First-principles data

| Crystal | Symmetry | Case | Theory | Remark | Result |
|---|---|---|---|---|---|
| La2AgCu3As4 | P-4m2 | neutral As vacancy (site 3 of 3), 30-atom cell | DFT-HSE06 | - | average DOS within approximately ±0.4 eV of the Fermi level 0.209 states/eV per atom |
| A15 IrMo3 | - | Zn substituting for Mo, sublattice concentration 1/24 | DFT-r2SCAN | - | average DOS within approximately ±0.4 eV of the Fermi level 0.926 states/eV per atom |
| Cr2Rh | Fd-3m | Ni substituting for Cr, 1 in 16 | BLYP | - | average DOS within approximately ±0.4 eV of the Fermi level 0.961 states/eV per atom |
| orthorhombic HgAgNb3 | Fmm2 | - | optB88-vdW | - | average DOS within approximately ±0.4 eV of the Fermi level 0.625 states/eV per atom |
| Ba2Cu2CoO2S2 | I4/mmm | neutral Co vacancy, 36-atom cell | DFT-r2SCAN | - | average DOS within approximately ±0.4 eV of the Fermi level 0.233 states/eV per atom; spin polarization near the Fermi level -3.55 %; net magnetic moment of the simulation cell (spin only) 7.263 μ_B; largest on-site spin moment 2.388 μ_B |
| orthorhombic Ga5Ti3 | Pmmm | neutral Ga vacancy (site 4 of 4), supercell of 32 atoms | N12 | - | average DOS within approximately ±0.4 eV of the Fermi level 0.617 states/eV per atom |
| monoclinic Pt2TiTa2Se10 | Cm | - | rVV10 | - | average DOS within approximately ±0.4 eV of the Fermi level 0.378 states/eV per atom |
| triclinic Zn7Pt4Ca3 | P-1 | Al substituting for Zn (next to 3 Pt and 5 Zn), sublattice concentration 1/14 | DFT-r2SCAN | - | average DOS within approximately ±0.4 eV of the Fermi level 0.369 states/eV per atom |
| rhombohedral Zn3Cu4 | R-3 | Al substituting for Zn, sublattice concentration 1/12 | DFT-PBEsol | - | average DOS within approximately ±0.4 eV of the Fermi level 0.266 states/eV per atom |
| orthorhombic AuLa2 | Pnma | Ag substituting for Au, sublattice concentration 1/8 | r²SCAN+rVV10 | - | average DOS within approximately ±0.4 eV of the Fermi level 0.893 states/eV per atom |
| tetragonal PtZr4Si | P4/mcc | Ta substituting for Zr, 6.25% Ta-doped | DFT-HSE06 | - | average DOS within approximately ±0.4 eV of the Fermi level 0.701 states/eV per atom |
| Co7Si | Fm-3m | Ge substituting for Si, 1 in 4 | DFT-r2SCAN | - | average DOS within approximately ±0.4 eV of the Fermi level 0.744 states/eV per atom; spin polarization near the Fermi level -50.11 %; net magnetic moment of the simulation cell (spin only) 46.36 μ_B; largest on-site spin moment 1.865 μ_B |
| orthorhombic RhMg4Ca | Pmma | neutral Mg on the Ca site, supercell of 24 atoms | DFT-HSE06 | - | average DOS within approximately ±0.4 eV of the Fermi level 0.422 states/eV per atom |
| V3SnO8 | P2 | Bi substituting for V (site 2 of 3), 1 in 6 | DFT-HSE06 | - | average DOS within approximately ±0.4 eV of the Fermi level 0.001 states/eV per atom; net magnetic moment of the simulation cell (spin only) 4 μ_B; largest on-site spin moment 1.578 μ_B |
| tetragonal ordered W0.5Mo0.5 | P4/nmm | neutral W vacancy (site 1 of 2), supercell of 32 atoms | r²SCAN+SOC | - | average DOS within approximately ±0.4 eV of the Fermi level 0.494 states/eV per atom |
| Si8Ge5Sn3 | Cm | Co substituting for Si (site 7 of 8), 1 in 16 | DFT-PBEsol | doubtful: it relaxed to a cell whose proportions differ from the given one's by over 8% | average DOS within approximately ±0.4 eV of the Fermi level 0.180 states/eV per atom |
| cubic Au | Im-3m | substitutional Rh dopant, sublattice concentration 1/32 | DFT-HSE06 | - | average DOS within approximately ±0.4 eV of the Fermi level 0.278 states/eV per atom |
| hexagonal IrRu3 | P-6m2 | Au substituting for Ru (next to 3 Ir and 9 Ru), sublattice concentration 1/27 | r²SCAN+SOC | - | average DOS within approximately ±0.4 eV of the Fermi level 0.838 states/eV per atom |
| cubic TaTiSr2O6 | Fm-3m | - | DFT (LDA) | - | average DOS within approximately ±0.4 eV of the Fermi level 0.200 states/eV per atom |
| trigonal V2CS2 | P-3m1 | neutral S on the C site, supercell of 35 atoms | HISS | - | average DOS within approximately ±0.4 eV of the Fermi level 0.291 states/eV per atom |
| trigonal Al2CuNiCo | P3m1 | neutral Cu vacancy, supercell of 30 atoms | DFT (LDA) | - | average DOS within approximately ±0.4 eV of the Fermi level 0.613 states/eV per atom |
| Ti8AlC4 | C2/m | - | DFT-HSE06 | - | average DOS within approximately ±0.4 eV of the Fermi level 0.414 states/eV per atom |
| rhombohedral Y8CSe3S4 | R-3m | neutral S vacancy (site 2 of 2), supercell of 32 atoms | DFT-PBEsol | - | average DOS within approximately ±0.4 eV of the Fermi level 0.374 states/eV per atom |
| PdNi5Se8 | I-4m2 | neutral Se-on-Ni antisite (4-fold site), 28-atom cell | MGGAC | - | average DOS within approximately ±0.4 eV of the Fermi level 0.524 states/eV per atom |
| tetragonal Co2NiTe4 | I41/amd | neutral Ni vacancy, supercell of 28 atoms | DFT-HSE06 | - | average DOS within approximately ±0.4 eV of the Fermi level 0.307 states/eV per atom |
| cubic Cu5Ti | F-43m | neutral Ti on the Cu site (16-fold site), supercell of 24 atoms | WC | - | average DOS within approximately ±0.4 eV of the Fermi level 0.870 states/eV per atom |
| Nb2O3 | C2/c | Ta substituting for Nb, 12.5% Ta | DFT-PBEsol | - | average DOS within approximately ±0.4 eV of the Fermi level 0.272 states/eV per atom |
| W4IrCuAl10 | P4/mmm | neutral Cu-on-W antisite (site 2 of 3), 32-atom cell | MS-PBEl | - | average DOS within approximately ±0.4 eV of the Fermi level 0.356 states/eV per atom |
| Pt7Ag5 | Pmm2 | - | DFT-r2SCAN | - | average DOS within approximately ±0.4 eV of the Fermi level 0.691 states/eV per atom |
| NbWSe3Te | P3m1 | Br substituting for Te (site 2 of 2), 1 in 6 | r²SCAN+rVV10 | - | average DOS within approximately ±0.4 eV of the Fermi level 0.437 states/eV per atom |
| trigonal Al3Cu2NiZr3 | P31m | Zn substituting for Cu, sublattice concentration 1/6 | DFT (LDA) | - | average DOS within approximately ±0.4 eV of the Fermi level 0.539 states/eV per atom |
| Ag5Se | P-62m | P substituting for Se, 1 in 6 | DFT-HSE06 | - | average DOS within approximately ±0.4 eV of the Fermi level 0.168 states/eV per atom |